Calculations on an F atom (in F5W; bonded to W, and to Hf of the surface; F-W 2.13 Å, F-surface Hf 2.17 Å) of the adsorbed product of the step WF6 → WF5* + F* on clean monoclinic HfO2(-111) slab (θ = 0.76 nm⁻²) with PBEsol ΔSCF on r2SCAN+rVV10 geometries (remark: its lab check passed, but had no case like this; the product may have lower forms) yield a F 1s core ionization energy (relative to the vacuum level of the surface with no adsorbate, calibrated using one experimental peak) of 690.35 eV.